Calculated properties

## Zn2In2S5 (R3m)
r2SCAN+D3(BJ) results
calculated VBM–CBM gap: 0.4 eV
observed: band gap = 2.7 eV (IIIa, 300 K, direct, E perpendicular to c, absorption)

## perovskite InCrO3, (100) slab, 10.7 Å film
HISS results
remark: not the ground state
ionisation energy: 7.2 eV

## ZrTi3Au4 (P4mm), neutral titanium monovacancy (V_{Ti}) (next to 6 Au, 6 Ti and 2 Zr), 32-atom cell
r2SCAN results
near-Fermi-level density of states (DOS, window half-width ≈ 0.4 eV): 0.666 states/eV per atom

## ZrTa2MoS8 (Pmm2), neutral molybdenum-on-tantalum antisite (Mo_{Ta}) (site 1 of 2), 24-atom cell, from the pure elements
PET-OMat-S (machine-learned potential) results
remark: doubtful: it includes the strain energy of another functional's geometry
formation energy: 0.8 eV

## HfZr4C4 (I4/m), neutral carbon monovacancy (V_{C}), 36-atom cell, from the pure elements
PET-OMat-S (machine-learned potential) results
formation energy: 2.0 eV

## MgO2 (magnesium peroxide) (Pa-3), (110) slab, 6.8 Å film
HSE06 results
surface energy per unit area: 1.8 J m⁻²

## BiCoO3 (bismuth cobaltite) (Pnma), (001) slab, 10.6 Å film
PBEsol results
remark: doubtful: this method may have relaxed the cell to another structure than the given one
surface energy per unit area: 1.0 J m⁻²

## Ti2Mo5 (R-3m), vanadium-on-molybdenum substitution (site 2 of 3), 1 in 20
r2SCAN results
a: 4.435 Å
unit-cell parameter c: 19.17 Å
⟨d⟩ from the doped site to its 14 NNs: 2.897 Å
per-atom volume change ΔV/V_0: -0.418 %

## HfZrSnS6 (R3), free-standing 2D crystal, 3 layers
optB88-vdW results
calculated VBM–CBM gap: 0.8 eV

## BaCuAs (I41md), (110) slab, 7.8 Å film
r2SCAN+SOC results
remark: doubtful: it includes the strain energy of another functional's geometry
surface energy per unit area: 0.6 J m⁻²

## TiPdNiSn (F-43m), (110) slab, 8.8 Å film
WC results
work function: 4.2 eV

## InGa4As4Sb (Cm), (010) slab, 6.2 Å film
HSE06 results
average nearest-neighbour interatomic distance: 2.486 Å
separation of the film's two opposite outermost atomic planes: 4.815 Å
min. internuclear distance: 2.420 Å